When CaHgAsCl [R-3m, rhombohedral] is calculated with HSE06+D3(BJ), the formation energy is -1.3 eV per atom.
When Sr2Fe2OS2H2 [I4/mmm] (on the lattice of Sr2Fe2OS2F2) is calculated with PBEsol+SOC, the net magnetic moment is 0.9 μB per atom.
When YMoC2 [P63/mmc] (on the lattice of ScMoC2) is calculated with r2SCAN+SOC, the density of states within about 0.2 eV of the Fermi level is 0.400 states/eV per atom.
When ordered Na0.5K0.5TaS2 [P-3m1, trigonal] is calculated with r²SCAN, the formation energy is -1.3 eV per atom.
When VTiSiC3 [P3m1, trigonal] is calculated with r2SCAN+D3(BJ)-ATM, the volume is 11 Å³ per atom.
We ran r²SCAN on HfV3C2N2 [P3m1, trigonal] (keeping the HfTa3C2N2 lattice) and found that its net magnetic moment is 0.4 μB per atom.
We ran DD-r2SCANH on SrCu2Te2 [P-3m1, trigonal] and found that its computed smallest direct gap is 1.794 eV.
We ran SevenNet-l3i5 (machine-learned potential) on IrNi5 [Cmmm] (-0.75% biaxial strain in the (010) plane) and found that its lowest optical phonon at the zone centre (negative if imaginary) is 131.4 cm⁻¹.
We ran HISS on Cd2SnPbBi4 [I-4] and found that its density of states within about 0.4 eV of the Fermi level is 0.085 states/eV per atom.
We ran r2SCAN+D3(BJ) on SbS2 [C2/m, monoclinic] (-1% (001) biaxial strain) and found that its longest distance from S to its first shell of neighbours is 2.709 Å and its strain normal to the (001) plane is 0.496 %.
When Sc3Ru2Cd [P4/mmm, tetragonal] is calculated with SG4, the volume is 18 Å³ per atom.
When ordered Cd0.25Zn0.75S0.75Te0.25 [P3m1, trigonal] is calculated with Stillinger-Weber (force field), the lowest optical phonon at the zone centre (negative if imaginary) is 57.03 cm⁻¹.
When Ti5C2N3 [P-6m2, hexagonal] is calculated with optB86b-vdW, the density of states within about 0.2 eV of the Fermi level is 0.848 states/eV per atom.
When ZnLa3O [Pm-3m, cubic] is calculated with SevenNet-l3i5 (machine-learned potential), the volume is 26 Å³ per atom.
When TaNb2Cu6In3 [Cmmm, orthorhombic] is calculated with PBEsol, the bulk modulus is 142 GPa.
When Cu2ZnGeTe4 [I-42m] (-3% uniaxial strain along [110]) is calculated with HSE06, the computed smallest direct gap is 0.506 eV, the energy relative to the unstrained cell is 5.931 meV/atom and the uniaxial stress, positive in tension is -2.293 GPa.